First-principles data

Formula  Space group  System  Theory  out-of-plane strain normal to (0001) [%]
PbHg3SSe3  P3m1  -3% biaxial strain in the (0001) plane  HSE06  2.582
Bi1 Cs1 H1 In1  P3m1  +1% biaxial strain in the (0001) plane  HSE06  -0.847
rhombohedral LaNiO₃  -  -1.5% biaxial strain in the (0001) plane  r²SCAN  1.246
Na2 S1 Se3 Ta2  P3m1  +1% biaxial strain in the (0001) plane  HSE06  -0.571
Ge1 In4 S1 Te6  P-3m1  -3% biaxial strain in the (0001) plane  r2SCAN+rVV10  2.822
WMoSSe2Te  P3m1  -1% biaxial strain in the (0001) plane  r2SCAN+D3(BJ)  0.433
Cl1 H1 S1 Ti1  R3m  +1.6% biaxial strain in the (0001) plane  HSE06+D3  -0.477
Au1 C2 Ge1 Hf4  P-6m2  -1.5% biaxial strain in the (0001) plane  r²SCAN  1.047
Al1 Re8 Ti3  P3m1  +3% biaxial strain in the (0001) plane  r²SCAN  -2.763
Ge2Bi2S5  P-3m1  -1.2% biaxial strain in the (0001) plane  r2SCAN+rVV10  1.116
S3 Se2 Sn3 Te1  P3m1  +0.8% biaxial strain in the (0001) plane  r2SCAN+D3(BJ)  -0.731
Ga2 Mo1  P6₂22  -0.75% biaxial strain in the (0001) plane  r²SCAN  0.251
Mn2 Ni1 Pd1 Sb2  R3m  +2% biaxial strain in the (0001) plane  PBEsol  -1.870
Ge3 S2 Te4  P3m1  -0.5% biaxial strain in the (0001) plane  r2SCAN+rVV10  0.356
ordered Si₀.₂₅Ge₀.₇₅  P3m1  -1.5% biaxial strain in the (0001) plane  r²SCAN  0.473
B6 La1 Y2  R-3m  +3% biaxial strain in the (0001) plane  r²SCAN  -2.225
Au1 Bi1 Ca1  P6₃mc  -1.5% biaxial strain in the (0001) plane  r²SCAN  1.450
Pt2 Sn1 U1  P6₃/mmc  +1.6% biaxial strain in the (0001) plane  PBEsol  -2.387
molybdenum monophosphide (MoP)  P6₃/mmc  -2% biaxial strain in the (0001) plane  r²SCAN  1.414
As2 Cd1 Fr2 Zn1  P-6m2  +1% biaxial strain in the (0001) plane  r²SCAN  -0.312
Ca1 Ga2 Y1 Zn2  P-3m1  -1% biaxial strain in the (0001) plane  r²SCAN  0.823
Hf2 S2 Se8 Sn3  P3m1  +4.5% biaxial strain in the (0001) plane  HSE06+D3  -3.029
Hf1 S7 Se1 Sn3  R3m  -2.4% biaxial strain in the (0001) plane  HSE06  1.068
Be1 Cl6 Ge1 K1 Na1  R3  -2% biaxial strain in the (0001) plane  HSE06  3.002